* Al2O3 [Pna21]: DFT (r2SCAN) longest O–neighbour distance in the first coordination sphere 2.242 Å
* TiLi2O3 [C2/c], biaxial ε∥ = -0.8%, (001) plane: DFT-PBE longest O–neighbour distance in the first coordination sphere 2.298 Å, out-of-plane strain ε⊥ for the (001) orientation 0.312 %